Simulation summary

4H-BaSrMn2O6 was studied in GGA-PBEsol (remark: not the ground state), where its length of lattice vector a equals 5.537 Å and its lattice parameter c equals 9.075 Å. Within GGA-PBE, the point defect B_Si (site 2 of 3) in SnSiGe2 (space group P3m1, #156) (on 1 of 9 sublattice sites) is found to have a length of lattice vector a of 4.142 Å, a lattice parameter c of 20.36 Å, an average distance from the dopant site to its 4 nearest neighbors of 2.219 Å and a ΔV_atom/V_atom of -2.540 %. Within GGA-PBEsol, the point defect O_Ge in SiGe (space group R-3m, #166) (on 1 of 14 sublattice sites) is found to have a length of lattice vector a of 3.851 Å, a lattice parameter c of 19.19 Å, an average distance from the dopant site to its 4 nearest neighbors of 2.294 Å and a ΔV_atom/V_atom of -3.636 %. Within GGA-PBEsol, the point defect Ga_Cu in copper cobalt sulfide (space group I4_1/amd, #141) (on 1 of 4 sublattice sites) is found to have a length of lattice vector a of 6.636 Å, a lattice parameter c of 9.380 Å, an average distance from the dopant site to its 4 nearest neighbors of 2.294 Å and a ΔV_atom/V_atom of 1.766 %. The point defect Ge_As in Nb2AsP (space group Imm2, #44) (20% Ge substitution) was studied in GGA-PBEsol, where its length of lattice vector a equals 3.350 Å, its b-axis lattice constant equals 3.416 Å, its lattice parameter c equals 11.44 Å, its average distance from the dopant site to its 6 nearest neighbors equals 2.606 Å and its ΔV_atom/V_atom equals 0.126 %. Hf2Ti5IrSi8 (space group Pm, #6) was studied in GGA-PBEsol, where its length of lattice vector a equals 6.400 Å, its b-axis lattice constant equals 3.722 Å and its lattice parameter c equals 10.00 Å. S substituting for Se in NbSeTe (space group P-3m1) (1 in 8) was studied in PBE+D3(BJ), where its length of lattice vector a equals 3.528 Å, its lattice parameter c equals 12.97 Å, its average distance from the dopant site to its 3 nearest neighbors equals 2.434 Å and its ΔV_atom/V_atom equals -0.366 %. The point defect Si_Al (next to 2 P and 2 Sb) in Al3PSb2 (space group Imm2, #44) (16.7% Si substitution) was studied in GGA-PBEsol, where its length of lattice vector a equals 4.356 Å, its b-axis lattice constant equals 12.40 Å, its lattice parameter c equals 5.680 Å, its average distance from the dopant site to its 4 nearest neighbors equals 2.494 Å and its ΔV_atom/V_atom equals -1.665 %.